germanium, substitutional silicon paired with substitutional indium, at the measured lattice, charge -1, atom: In with 1 Si at 2.52 Å and 3 Ge at 2.56 Å, part of the defect / r²SCAN / net Bader charge on In in the ground state: 0.35 e
hydroxylated anatase TiO2(001) slab with 4.7 terminally bound OH per nm² of surface, In atom (bonded to 3 C, and to O of the surface) of intact adsorbed InMe3, adsorption density 0.78 nm⁻² / r²SCAN on r²SCAN+rVV10 geometries (remark: the real surface's full reconstruction is left out) / net Bader charge of the indium atom in the ground state: 1.28 e / Bader charge on In in the core-hole state, including the charge of the hole: 1.67 e / ΔN_Bader of the adsorbate (core-hole state minus ground state, overestimates charge transfer): 0.12
NbN (P-6m2), In migration by the vacancy mechanism, on Nb's site, paired with a vacancy of Nb / r²SCAN / Bader charge on In at the saddle point: 1.34 e / μ(In) at the transition state: 0 μB / relaxation volume ΔV_rel at the transition state: 1.6 Å³ / shortest In-N interatomic distance at the saddle point: 2.28 angstrom / shortest In-Nb interatomic distance at the saddle point: 2.87 angstrom
ruthenium monosilicide (Pm-3m), indium substitutional on ruthenium / r²SCAN / Bader charge on In: 0.55 e / local magnetic moment on In: 0 μB / relaxation volume ΔV_rel: 11.0 Å³ / closest In-Si contact: 2.66 angstrom / closest In-Ru contact: 2.91 angstrom
added In atom in a-LaAlO3, defect charge +3, ensemble average over cells / r²SCAN (remark: a learned potential made the glass) / QTAIM charge of In at the start of migration: 1.90 e / total magnetization at the starting point of the migration path: 0.0 μB / nearest-neighbor distance of In in the initial state of migration: 2.06 angstrom / strain energy of the amorphous host at the initial state of the hop: 5.78 eV
added In atom in a-Y2O3, defect charge +1, ensemble average over cells / r²SCAN (remark: a learned potential made the glass) / In Bader charge, transition-state configuration of migration: 0.65 e / M_tot at the migration TS: 0.0 μB / d_min(In–X), X = any atom, migration saddle point: 2.08 angstrom / E_strain of the glass (transition state of migration): 3.48 eV
Cu (Fm-3m), cleavage through a sheet of In on Cu sites in the (100) plane, 3.92 In per nm² or 1 per 4 primitive cells of the plane, neutral cell, cut between atomic planes 1.79 Å apart, with In on the relaxed surface after cleaving / r²SCAN / Bader charge on In: 0.33 e / closest In-Cu contact: 2.588 angstrom / z(In) − z(topmost host atom): 0.54 angstrom
clean InP(110), surface In atom (bonded to 2 P, and to F and Cl of the adsorbate; 0.7 Å below the adsorbate-free surface's top heavy atom) beside reacted ClF3 (split into Cl (on In and P), 2 × F (on In) and F (on P)), adsorption density 0.68 nm⁻² / r²SCAN on r²SCAN+rVV10 geometries (remark: other products may be lower) / net Bader charge of the indium atom in the ground state: 1.13 e / Bader charge on In in the core-hole state, including the charge of the hole: 1.32 e